Computed values

r²SCAN+rVV10 gives C2/c BiO2(100) on R-3c LaAlO3(01-12) a shortest interatomic distance across the interface of 1.96 angstrom.
r²SCAN+rVV10 gives the tetragonal TiSb2(110)/zircon-type ZrSiO4(110) interface a shortest interatomic distance across the interface of 2.01 angstrom and an interface dipole potential step ΔV of 0.145 eV.
r²SCAN+rVV10 gives P63/mmc Ti(0001) on Pnma CsPbBr3(010) a shortest interatomic distance across the interface of 2.51 angstrom and an interface dipole potential step ΔV of -0.353 eV.
r²SCAN+rVV10 predicts that the hexagonal NiSb(10-11)/hexagonal LaSeF(10-10) interface has a shortest interatomic distance across the interface of 2.05 angstrom and an interface dipole potential step ΔV of 0.904 eV.
r²SCAN+rVV10 predicts that the face-centered cubic Th(111)/hexagonal AlN(0001)B interface, lattice match 2 has a shortest interatomic distance across the interface of 2.39 angstrom and an interface dipole potential step ΔV of -0.734 eV.
r²SCAN+rVV10 predicts that P63/mmc Ti2GaC(0001) on R-3c InF3(10-14), fit 2 has a shortest interatomic distance across the interface of 2.10 angstrom and an interface dipole potential step ΔV of -1.16 eV.
r²SCAN+rVV10 gives P-3m1 PtSe2(0001) on Fm-3m Li2Se(111) a shortest interatomic distance across the interface of 2.70 angstrom and an interface dipole potential step ΔV of 0.519 eV.
r²SCAN+rVV10 gives Fm-3m Al(110) on F-43m ZnSe(110) a shortest interatomic distance across the interface of 2.50 angstrom and an interface dipole potential step ΔV of -0.469 eV.
r²SCAN+rVV10 predicts that the tetragonal MnIr(110)/cubic C(110) interface has a shortest interatomic distance across the interface of 1.94 angstrom.
r²SCAN+rVV10 gives the body-centered cubic V(100)/B1 MgO(100) interface a shortest interatomic distance across the interface of 2.10 angstrom and an interface dipole potential step ΔV of 2.55 eV.
r²SCAN+rVV10 gives the cubic TaC(100)/cubic CaO(100) interface, lattice match 2 a shortest interatomic distance across the interface of 1.97 angstrom and an interface dipole potential step ΔV of 1.53 eV.
r²SCAN+rVV10 gives the hexagonal NdGa2(10-12)/cubic GaSb(100) interface a shortest interatomic distance across the interface of 2.48 angstrom and an interface dipole potential step ΔV of -1.18 eV.